Computed values

[PET-OMAD-S (machine-learned potential)] CdSiN₂ (P3m1, trigonal): volume = 12.0 Å³/atom